{"formula": "CuGa3Os4La2C2", "sg": "I4mm", "xc": "r2SCAN+SOC", "DOS within ~0.4 eV of E_F [states/eV per atom]": 0.320}
{"formula": "Y21Se12Cl2", "sg": "P1", "case": "close pair", "xc": "HISS", "DOS within ~0.4 eV of E_F [states/eV per atom]": 0.553}
{"formula": "Ta6WC7", "sg": "P-1", "case": "neutral B interstitial, 42-atom cell", "xc": "r2SCAN+D3(BJ)", "DOS within ~0.4 eV of E_F [states/eV per atom]": 0.308}
{"formula": "AuYSi", "sg": "P63/mmc", "case": "neutral Si vacancy, 24-atom cell", "xc": "HISS", "DOS within ~0.4 eV of E_F [states/eV per atom]": 0.351}
{"formula": "TiZrHf2N4", "sg": "P4/mmm", "case": "Nb dopant on a Zr site, 1 in 4", "xc": "r²SCAN", "DOS within ~0.4 eV of E_F [states/eV per atom]": 0.366}
{"formula": "VW3S5Se3", "sg": "P3m1", "case": "neutral S-on-Se antisite (site 3 of 3), 36-atom cell", "xc": "r2SCAN+D3(BJ)", "DOS within ~0.4 eV of E_F [states/eV per atom]": 0.101, "spin polarization near the Fermi level [%]": -41.19, "net spin magnetic moment per cell [μ_B]": 2.905, "maximum spin magnetic moment on a single atom [μ_B]": 0.971}
{"formula": "Fe4BaSb12", "sg": "Im-3", "case": "neutral Sb-on-Fe antisite, 34-atom cell", "xc": "AM05", "DOS within ~0.4 eV of E_F [states/eV per atom]": 0.432, "net spin magnetic moment per cell [μ_B]": 0.004, "maximum spin magnetic moment on a single atom [μ_B]": 0.002}
{"formula": "TiNbGaC", "sg": "P-6m2", "case": "Ta substituting for Nb, 1 in 8", "xc": "r2SCAN+SOC", "DOS within ~0.4 eV of E_F [states/eV per atom]": 0.311}
{"formula": "Cr3Ge", "sg": "Pm-3n", "case": "Mg substituting for Ge, 1 in 8", "xc": "GGA-PBEsol", "DOS within ~0.4 eV of E_F [states/eV per atom]": 0.728}
{"formula": "Co5Ir2", "sg": "R-3m", "case": "Rh dopant on a Co site (site 2 of 3), 20% Rh", "xc": "vdW-DF-cx", "DOS within ~0.4 eV of E_F [states/eV per atom]": 1.400, "spin polarization near the Fermi level [%]": -16.96, "net spin magnetic moment per cell [μ_B]": 6.695, "maximum spin magnetic moment on a single atom [μ_B]": 1.585}
{"formula": "Ti5Sn3", "sg": "P63/mcm", "case": "Hf substituting for Ti (15-fold site), 1 in 20", "xc": "HISS", "DOS within ~0.4 eV of E_F [states/eV per atom]": 0.445}
{"formula": "Pd5Se4", "sg": "P21/c", "case": "I dopant on a Se site (site 1 of 2), 1 in 16", "xc": "HISS", "DOS within ~0.4 eV of E_F [states/eV per atom]": 0.318}
{"formula": "MoWZr2C4", "sg": "P2/m", "case": "neutral Mo vacancy, 32-atom cell", "xc": "r²SCAN", "DOS within ~0.4 eV of E_F [states/eV per atom]": 0.301}
{"formula": "CuBa2GeSi2", "sg": "Fmmm", "case": "neutral Ba vacancy (next to 2 Cu, 2 Ge and 8 Si), 24-atom cell", "xc": "HSE06", "DOS within ~0.4 eV of E_F [states/eV per atom]": 0.325}
{"formula": "PtLaGeSi", "sg": "P21/m", "case": "Al dopant on a Ge site, 1 in 8", "xc": "AM05", "DOS within ~0.4 eV of E_F [states/eV per atom]": 0.381}
{"formula": "RhCuAl2", "sg": "Fm-3m", "xc": "r²SCAN", "DOS within ~0.4 eV of E_F [states/eV per atom]": 0.356}